Computed values

TPSS gives ZrPd2PtSi4 [#6] (remark: doubtful: it includes the strain energy of another functional's geometry) a formation energy of -0.53 eV/atom.

DFT (r2SCAN) predicts that cubic Heusler Mn3Ge [#225] (remark: doubtful) has a formation energy of 0.02 eV/atom.

DFT (r2SCAN) gives MgTlO6I [P312] (remark: doubtful: two programs disagree under PBEsol) a formation energy of -1.17 eV/atom.

DFT (PBEsol) predicts that Sr4Ga2Ge2BiAs [#6] has a formation energy of -0.58 eV/atom.

hybrid DFT (HSE06) gives ScGaBr6 [#225] (remark: doubtful: it includes the strain energy of another functional's geometry) a formation energy of -1.18 eV/atom.

DFT (r2SCAN) predicts that CuIrNiAl [#47] has a formation energy of -0.42 eV/atom.

DFT (r2SCAN) predicts that InGa2B2As5 [R3m] has a formation energy of -0.03 eV/atom.

DFT (LDA) gives Cr2Ir2Co2GaSi [#115] a formation energy of -0.21 eV/atom.

SevenNet-l3i5 (machine-learned potential) predicts that thortveitite-type In2Si2O7 has a formation energy of -2.25 eV/atom.

OFR2 gives KTmO2 [#166] a formation energy of -2.63 eV/atom.

PET-OMat-S (machine-learned potential) predicts that Fe5CoMn6 [Immm] has a formation energy of 0.00 eV/atom.

RPA@r2SCAN gives CaSnS2 [#123] (remark: doubtful: it includes the strain energy of another functional's geometry) a formation energy of -1.49 eV/atom.

DFT (PBEsol) predicts that CdPb2SnTe3S [#6] has a formation energy of -0.35 eV/atom.

TM gives BaNbP2O8 [#164] (remark: doubtful: it includes the strain energy of another functional's geometry) a formation energy of -2.60 eV/atom.

DFT (PBEsol) predicts that Co5NiCu [I4mm] has a formation energy of 0.06 eV/atom.

optB88-vdW gives Mn2Ru4SiGe [#123] (remark: doubtful: it includes the strain energy of another functional's geometry) a formation energy of -0.27 eV/atom.